[LAK on r2SCAN geometries] a-In-Zn-O (cation ratio In:Zn = 5:1), O atom (bonded to 3 In; 3.06 Å from the defect) at interstitial H (charge -1; as H on metal; nearest metals In at 1.8 Å, In at 2.2 Å, In at 2.8 Å, In at 3.0 Å and In at 3.3 Å) (remark: such values missed their lab check; a learned potential made the glass; the structure isn't a minimum in HSE06; usually not the lowest form at this charge): ¹⁷O quadrupolar coupling constant C_Q = 3.72 MHz
[r2SCAN ΔSCF] amorphous In-Zn oxide (In:Zn = 2:1), O atom (neighbours In at 2.11 Å (which has 5 O), In at 2.13 Å (5 O), In at 2.14 Å (5 O), Zn at 2.29 Å (3 O); 3.41 Å from the defect) at an O vacancy holding one H (charge -1; as H on metal; the missing O was bonded to 4 In; nearest metals In at 1.7 Å, In at 2.4 Å, In at 2.5 Å, In at 2.5 Å and Zn at 2.8 Å) (remark: not checked against measurements; a learned potential made the glass; it may ionize in a larger cell; metals trap two of the electrons, and in HSE06 such forms are almost never as stable as charge +1; includes a lasting rearrangement of the glass; without the cell's charged background, about 0.2 eV higher per unit of positive charge): EB(O 1s) − ⟨EB(O 1s, defect-free film)⟩ = 0.21 eV
[PBE0-D3(BJ)//ωB97X-D3(BJ)] the product complex of the gas-phase silylation Pt(CH3)2(cod) + Si2Cl6 → Pt(SiCl3)(CH3)(cod) + SiCl3CH3, singlet; cod: 1,5-cyclooctadiene (remark: not checked against measurements): enthalpy relative to the separated reactants at 298 K = -176.5 kJ/mol
[ωB97M-V/C-PCM//B3LYP-D4] H3O⁺-mediated Hf–O bond hydrolysis in HfF3–OHf(OH)3 (HfO2 cluster model) in aqueous solution, 3 additional explicit water molecules, 1 M etchant, hydrolysis (remark: this method missed its lab check; includes the metal's uptake of water; the metal may hold too few waters; forms with a further bridge, which can be much lower, were left out): relative Gibbs energy of the pre-reactive complex (25 °C, separated reactants as zero) = -191.1 kJ/mol, ΔG(separated reactants → TS) at 25 °C for Hf–O rupture = -112.2 kJ/mol, Gibbs free energy change from the separated reactants to the product complex at 25 °C = -137.6 kJ/mol
[r2SCAN] hexagonal tantalum(III) nitride [P-62m], mode I cleavage on (10-11), ε-phase structure, cleaved between atomic planes 0.53 Å apart, N-terminated on both faces (remark: r2SCAN probably overstates the clean faces' magnetism): rigid-body separation energy E_sep at a crack opening of 0.15 Å = 0.257 J/m^2, rigid-body separation energy E_sep at a crack opening of 0.3 Å = 0.844 J/m^2, rigid-body separation energy E_sep at a crack opening of 0.45 Å = 1.564 J/m^2, rigid-body separation energy E_sep at a crack opening of 0.6 Å = 2.293 J/m^2, rigid-body separation energy E_sep at a crack opening of 0.8 Å = 3.172 J/m^2, rigid-body separation energy E_sep at a crack opening of 1.05 Å = 4.041 J/m^2
[r2SCAN+rVV10 on r2SCAN geometries] an extra Ir atom in amorphous TiSi2O6, Fermi level at mid-gap (remark: not checked against measurements; a learned potential made the glass): lowest-energy charge state = 1 e
[PBEsol on HSE06 geometries] wurtzite AlN [P63mc], S on N's site next to a vacancy of Al, charge +1, spin 3/2, about Cs symmetry, nucleus: Al with 4 N at 1.88 to 1.89 Å, 1.88 Å from the atom with the most spin, mean of 2 alike, the higher in isotropic coupling's size of 2 such (remark: the ground state is unsure): aluminum-27 nuclear quadrupole coupling eQV_zz/h = -2.74 MHz, Voronoi spin population of the atom = 0.001 electrons
[HSE06] N_O defect near the interface between amorphous SiO2 and the amorphous InGaZnO4 beneath it, mixed Ga/In/Si coordination (1/1/1), 0.8 Å inside a-InGaZnO4 from interface 1 (remark: one site in one model; the glass itself may hold the carrier; includes a wider rearrangement of the stack; not converged with the cell's size; an unsure charge correction; this method missed its lab check; includes rebonding): total mass-weighted displacement, +5/-1 = 46.2 amu^½ Å
[r2SCAN+rVV10] bare (110)-oriented tungsten surface, Cl atom (bonded to Si; one of 2 alike) of intact adsorbed Si2Cl6, at a coverage of 0.88/nm² (remark: at best metastable, as a reacted form is lower): Cl–Si bond length = 2.03 Å, height relative to the topmost heavy atom of the surface before adsorption = 5.6 Å
[r2SCAN on HSE06 geometries] bixbyite yttrium sesquioxide, substitutional aluminum impurity at the yttrium site, net charge +1, electron spin 1/2, host Y site with 6 bonds to O averaging 2.28 Å, symmetry close to C1: summed spin population Σρ(Al) = -0.01 electrons, summed spin population Σρ(O) = 1.04 electrons, summed spin population Σρ(Y) = -0.03 electrons
[r2SCAN] ordered Hf0.5Zr0.5O2 [Pc], tungsten-yttrium pair (W_{Hf}–Y_{Zr}), alloy with ordered site occupancies, energetically preferred defect structure taken separately for each charge (remark: the supercell may bias an open shell's anisotropy; not checked against measurements): change in formation energy per unit tensile biaxial strain in the (001) plane for charge state -1 with the Fermi level at the valence band maximum = -59 meV/%, first derivative of the defect formation energy with respect to tensile strain, [100] uniaxial stress, q = -1, Fermi level pinned at the top of the valence band = 15 meV/%
[optB88-vdW//rev-vdW-DF2] the reaction HCOOH* → HCOO* + H* on Rh(111) precovered with 3.0 CH2CHCH2 per nm², 1.01 nm² cell (remark: not checked against measurements): reaction energy E_rxn, non-interacting separate adsorbates = -0.77 eV
[HSE06 on r2SCAN geometries] C-substituted AlAs (F-43m, 3.12% C occupancy on the As site, 6.8×10²⁰ cm⁻³), neutral dopants in a periodic supercell, undoped r2SCAN lattice parameters, without SOC (remark: not checked against measurements): number of free holes per dopant atom = 1, calculated host Eg without dopants = 2.086 eV
[B3LYP-D4/C-PCM] intermediate in the aqueous cleavage of the Al-N bond of Al(NH2)2(NH3)-NHAl(NH2)2(NH3) (a cluster model of AlN) by H2O2 (keeping its O-O bond), 3 further explicit waters, etchant at 1 mol/L, a path on which the metal first binds the new group; at this point: with the bond whole and a new group other than water on the metal: Al–N distance to the leaving group = 2.016 Å
[RPBE//r2SCAN+rVV10] Ge/Si(001)-2×1 with its top layer made of Ge and nothing else adsorbed, reaction CH2* → CH* + H* (decomposition of an adsorbed fragment; the group's H moves to a surface Ge atom that is two bonds from its site) bridging the two atoms of one dimer (Ge and Ge), lateral cell size 2.36 nm² (remark: not checked against measurements): ΔE = 1.37 eV, reaction energy (to the product, at the best site found) = 1.23 eV
[binary-encounter-Bethe (BEB) theory on G0W0 levels//ωB97X-D3(BJ)] gaseous MeCpH, name: 1-methylcyclopentadiene (remark: not checked against measurements): total EI cross section (70 eV) = 15.5 Å², total EI cross section (100 eV) = 14.9 Å², total EI cross section (200 eV) = 11.7 Å², total EI cross section (500 eV) = 6.80 Å², total EI cross section (1000 eV) = 4.10 Å²